PdGa5 (space group P-62m) by PBEsol => formation energy -0.15 eV per atom